First-principles data

Calculations on Y4Bi4AuRhSn6O28 in P2 with r2SCANh yield a formation energy of -2.02 eV per atom. Calculations on Y4BiSe4 in I4/m with DFT-r2SCAN yield a shear modulus of 33 GPa and a Young's modulus of 84 GPa. Calculations on rhombohedral ScZr3C2NHF in R3m with DFT-r2SCAN yield a shear modulus of 117 GPa and a Young's modulus of 283 GPa. Calculations on orthorhombic CsBaTa3Ru8In2Sn5 in Pmmm with r2SCAN+rVV10 yield a formation energy of -0.33 eV per atom. Calculations on cubic RhZnSb in Fm-3m with r2SCAN+rVV10 yield a net magnetic moment of 0.00 μB per atom. With DFT-HSE06, we obtain for monoclinic NiHf7Ge16O48 in P2 a theoretical band gap of 2.54 eV. Calculations on BiRuO5 in P1 with r2SCAN+rVV10 yield a shear modulus of 13 GPa and a Young's modulus of 35 GPa. Calculations on TiW3C4 in R3m with DFT-r2SCAN yield a shear modulus of 264 GPa and a Young's modulus of 638 GPa. With DFT-r2SCAN, we obtain for rhombohedral SrGeTe2 in R-3m a volume of 32.4 Å³ per atom. With DFT-HSE06, we obtain for triclinic Si39BC39As in P1 a theoretical band gap of 2.81 eV. Calculations on trigonal KAuIn2S4 in P-3m1 with r2SCAN+rVV10 yield a net magnetic moment of 0.00 μB per atom. With DFT-HSE06, we obtain for rhombohedral LaYO2F2 in R3m a volume of 14.5 Å³ per atom. With DFT-HSE06, we obtain for trigonal Mg3Si2S6 in P-31c a theoretical band gap of 3.85 eV. With DFT-r2SCAN, we obtain for a (10-10)-oriented hexagonal Dy3(SeO3)4F surface in P63mc (remark: 4f levels left out) an ionization potential of 6.26 eV. Calculations on a (110)-oriented orthorhombic Ir2Ga2Sn surface in Pbcn with DFT-r2SCAN yield a surface energy of 1.32 J/m². Calculations on orthorhombic Ca5Lu2O8 in Immm with DFT-r2SCAN yield a volume of 14.3 Å³ per atom. Calculations on rhombohedral LiTiB3 in R-3m with DFT-r2SCAN yield a volume of 9.8 Å³ per atom. With DFT-PBEsol, we obtain for hexagonal Mn2InN in P63/mmc a largest atomic moment of 1.48 μB, a magnetisation of 0.00 T, a size of the spin polarisation at Fermi level of 0.00 % and a lead of parallel spins over the best other order of -124 meV per magnetic atom. Calculations on trigonal Cd2Sn7Te10 in P-3m1 with DFT-r2SCAN yield a volume of 33.2 Å³ per atom. Calculations on trigonal KMg4SbTe3 in P-3m1 with DFT-HSE06 yield a theoretical least direct gap of 1.76 eV and a theoretical band gap with spin-orbit coupling of 1.55 eV. Calculations on In2SiF6 in Fm-3m with r2SCAN+rVV10 yield a volume of 16.1 Å³ per atom. With DFT-r2SCAN, we obtain for hexagonal K3TaF8 in P63mc a net magnetic moment of 0.00 μB per atom. Calculations on the point defect V_Ca[0] in rhombohedral ordered Sr0.5Ca0.5Sn3 in R-3m (Ca-rich limit) with DFT-r2SCAN yield a formation energy of 2.20 eV. With DFT-r2SCAN, we obtain for rhombohedral LaCeN2 in R-3m (remark: the magnetic order is undecided) a largest atomic moment of 0.55 μB, a magnetisation of 0.00 T, a size of the spin polarisation at Fermi level of 0.00 % and a lead of parallel spins over the best other order of -1 meV per magnetic atom.